Simulation summary

We ran r2SCAN+rVV10 on monoclinic GeH2I2 (C2/m, #12) and found that its hole density of states mass is 6.8 m_e, its effective density of valence states at 300 K is 4.5e+20 per cm³ and its distance to the next valence band is 0.85 eV. We ran r2SCAN+rVV10 on monoclinic SnTe2S6 (C2/m, #12) and found that its hole density of states mass is 4.6 m_e, its effective density of valence states at 300 K is 2.4e+20 per cm³ and its distance to the next valence band is 0.02 eV. When monoclinic Tl2RbSF (P2_1/m, #11) is calculated with r2SCAN+rVV10, the hole density of states mass is 2.2 m_e, the effective density of valence states at 300 K is 8.5e+19 per cm³ and the distance to the next valence band is 0.12 eV. We ran r2SCAN+rVV10 on triclinic YPTeS3 (P-1, #2) and found that its hole density of states mass is 3.7 m_e, its effective density of valence states at 300 K is 1.8e+20 per cm³ and its distance to the next valence band is 0.69 eV. When monoclinic TaTlOBr4 (C2, #5) is calculated with r2SCAN+rVV10, the hole density of states mass is 0.85 m_e, the effective density of valence states at 300 K is 1.9e+19 per cm³ and the distance to the next valence band is 0.59 eV. When monoclinic TiGaInF6 (C2, #5) is calculated with r2SCAN+U, the hole density of states mass is 1.7 m_e, the effective density of valence states at 300 K is 5.4e+19 per cm³ and the distance to the next valence band is 1.69 eV. When AgAs15 (P-1) is calculated with r2SCAN+rVV10, the hole density of states mass is 0.79 m_e, the effective density of valence states at 300 K is 1.8e+19 per cm³ and the distance to the next valence band is 0.24 eV. When monoclinic IrNbSe4 (Cm, #8) is calculated with r2SCAN+rVV10, the hole density of states mass is 2.7 m_e, the effective density of valence states at 300 K is 1.1e+20 per cm³ and the distance to the next valence band is 0.14 eV. When BiSAt (P21/m) is calculated with r2SCAN+rVV10, the hole density of states mass is 3.8 m_e, the effective density of valence states at 300 K is 1.9e+20 per cm³ and the distance to the next valence band is 0.01 eV. We ran r2SCAN+rVV10 on triclinic CeCl6F2 (P-1, #2) and found that its hole density of states mass is 8.2 m_e, its effective density of valence states at 300 K is 5.9e+20 per cm³ and its distance to the next valence band is 0.24 eV. We ran r2SCAN+rVV10 on Tl2ReI4Cl2 (C2/m) and found that its hole density of states mass is 2.3 m_e, its effective density of valence states at 300 K is 8.7e+19 per cm³ and its distance to the next valence band of its spin is 0.07 eV. We ran r2SCAN+rVV10 on triclinic C14H22Cd2N6O12 (P-1, #2) and found that its hole density of states mass is 11 m_e, its effective density of valence states at 300 K is 9.6e+20 per cm³ and its distance to the next valence band is 0.05 eV. We ran r2SCAN+rVV10 on orthorhombic RuOF2 (Immm, #71) and found that its hole density of states mass is 4.8 m_e, its effective density of valence states at 300 K is 2.6e+20 per cm³ and its distance to the next valence band of its spin is 0.04 eV. We ran r2SCAN+rVV10 on triclinic PaCoTe2 (P1, #1) and found that its hole density of states mass is 2.8 m_e, its effective density of valence states at 300 K is 1.2e+20 per cm³ and its distance to the next valence band is 0.21 eV. We ran r2SCAN+rVV10 on monoclinic Mg3Te2O6Cl2 (C2/m, #12) and found that its hole density of states mass is 10 m_e, its effective density of valence states at 300 K is 8.4e+20 per cm³ and its distance to the next valence band is 0.14 eV. When triclinic FeSb2F12 (P-1, #2) is calculated with r2SCAN+U+rVV10, the hole density of states mass is 18 m_e, the effective density of valence states at 300 K is 1.9e+21 per cm³ and the distance to the next valence band of its spin is 2.06 eV. We ran r2SCAN+rVV10 on monoclinic K2SiO2(OH)2·5H2O (P2_1, #4) and found that its hole density of states mass is 11 m_e, its effective density of valence states at 300 K is 8.8e+20 per cm³ and its distance to the next valence band is 0.00 eV. We ran r2SCAN+U+rVV10 on orthorhombic TiBr2F (Immm, #71) and found that its hole density of states mass is 4.5 m_e, its effective density of valence states at 300 K is 2.4e+20 per cm³ and its distance to the next valence band of its spin is 0.89 eV. When orthorhombic SnZrSe4 (Cmc2_1, #36) is calculated with r2SCAN+rVV10, the hole density of states mass is 0.74 m_e, the effective density of valence states at 300 K is 1.6e+19 per cm³ and the distance to the next valence band is 0.62 eV. We ran r2SCAN+rVV10 on monoclinic C14H10CdN12S2 (P2_1/c, #14) and found that its hole density of states mass is 7.6 m_e, its effective density of valence states at 300 K is 5.3e+20 per cm³ and its distance to the next valence band is 0.00 eV. When monoclinic ZrTeS4 (C2/m, #12) is calculated with r2SCAN+rVV10, the hole density of states mass is 0.36 m_e, the effective density of valence states at 300 K is 5.5e+18 per cm³ and the distance to the next valence band is 0.99 eV. We ran r2SCAN+rVV10 on monoclinic GaCuF6 (C2/m, #12) and found that its hole density of states mass is 17 m_e, its effective density of valence states at 300 K is 1.7e+21 per cm³ and its distance to the next valence band of its spin is 0.01 eV. When monoclinic IrInF6 (C2/m, #12) is calculated with r2SCAN+rVV10, the hole density of states mass is 11 m_e, the effective density of valence states at 300 K is 9e+20 per cm³ and the distance to the next valence band is 0.04 eV. We ran r2SCAN+rVV10 on monoclinic ZrCu2S3 (P2_1/m, #11) and found that its hole density of states mass is 2.8 m_e, its effective density of valence states at 300 K is 1.1e+20 per cm³ and its distance to the next valence band is 0.37 eV. We ran r2SCAN+rVV10 on IrI2Cl (C2/m) and found that its hole density of states mass is 3.8 m_e, its effective density of valence states at 300 K is 1.8e+20 per cm³ and its distance to the next valence band is 0.36 eV. We ran r2SCAN+rVV10 on IrI4 (C2/m) and found that its hole density of states mass is 1.0 m_e, its effective density of valence states at 300 K is 2.6e+19 per cm³ and its distance to the next valence band is 0.23 eV. We ran r2SCAN+rVV10 on orthorhombic AgIO3 (Pbca, #61) and found that its hole density of states mass is 7.0 m_e, its effective density of valence states at 300 K is 4.6e+20 per cm³ and its distance to the next valence band is 0.00 eV. When monoclinic C3H5AgOS2 (P2_1/c, #14) is calculated with r2SCAN+rVV10, the hole density of states mass is 9.1 m_e, the effective density of valence states at 300 K is 6.8e+20 per cm³ and the distance to the next valence band is 0.00 eV. When monoclinic YLaBr6 (C2/m, #12) is calculated with r2SCAN+rVV10, the hole density of states mass is 4.8 m_e, the effective density of valence states at 300 K is 2.6e+20 per cm³ and the distance to the next valence band is 0.00 eV. When monoclinic MgSbS2I (C2/m, #12) is calculated with r2SCAN+rVV10, the hole density of states mass is 1.8 m_e, the effective density of valence states at 300 K is 5.8e+19 per cm³ and the distance to the next valence band is 0.27 eV. We ran r2SCAN+rVV10 on MgHg2Cl6 (P-1) and found that its hole density of states mass is 3.3 m_e, its effective density of valence states at 300 K is 1.5e+20 per cm³ and its distance to the next valence band is 0.01 eV. We ran r2SCAN+rVV10 on monoclinic In2Te5 (C2/m, #12) and found that its hole density of states mass is 1.3 m_e, its effective density of valence states at 300 K is 3.5e+19 per cm³ and its distance to the next valence band is 0.21 eV.